Simulation summary

A Zn atom (bonded to 4 O at 1.91 to 2.05 Å) in amorphous InGaZnO$_{4}$ (sample 8, generated by quenching, no defect introduced) was studied in r2SCAN with semicore states (remark: such values missed their lab check; a learned potential made the glass), where its ⁶⁷Zn quadrupole coupling constant (C_Q) equals 21.8 MHz.